First-principles data

According to HSE06 ΔSCF on r²SCAN+rVV10 geometries, a surface Zr atom (bonded to 6 O, and to O of the adsorbate; 0.8 Å below the adsorbate-free surface's top heavy atom; one of 2 alike) beside intact adsorbed HCOOH on clean m-ZrO2(-111) (adsorbed at an areal density of 0.75/nm²) (remark: its lab check passed, but had no case like this; at best metastable, as a reacted form is lower; less sure for a transition metal in a compound) has a core-level Zr 3d5/2 binding-energy shift (relative to the substrate's own line) of -0.08 eV.
At the HSE06 ΔSCF on r²SCAN+rVV10 geometries level, a Zr atom (bonded to 4 Br, and to 2 O of the surface) of intact adsorbed ZrBr4 on α-cristobalite SiO2(101) surface with 4.9 single silanol groups per nm² (adsorbed at an areal density of 0.61/nm²) (remark: not checked against measurements; less sure for a transition metal in a compound) shows a core-level Zr 3d5/2 binding-energy shift (relative to Zr bonded to 4 Br in gaseous ZrBr4) of -0.48 eV.